Calculated properties

| compound | case | method | remark | 298 K reaction entropy at 1 bar [J/(mol K)] | ZPE contribution to the enthalpy of reaction [kJ mol⁻¹] |
|---|---|---|---|---|---|
| Pt(CH3)2(CO)2 + Si2H6 → PtH(CH3)(CO)2 + CH3SiH2SiH3 (gas-phase ligand exchange) | - | ωB97X-D3(BJ) | - | 19.2 | 1.2 |
| gas-phase ligand exchange Rh(C2H4)2Cp + Al(CH3)3 → Rh(C2H4)2(CH3) + Al(CH3)2Cp | - | ωB97X-D3(BJ) | - | 11.9 | -1.8 |
| gas-phase reaction HfCpCl3 + cyclo[NHSiH2NHSiH2] → Hf(cyclo[NSiH2NHSiH2])CpCl2 + HCl | second reactant: a molecular model of a silazane ring of two Si; surface modeled: silicon nitride | ωB97X-D3(BJ) | a structure keeps a stray imaginary mode | -28.3 | -10.5 |
| gas-phase oxidative addition Ru(C2H5)Cp(CO) + HI → RuH(C2H5)CpI(CO) | - | ωB97X-D3(BJ) | a species has a lower, rearranged form | -150.6 | 16.6 |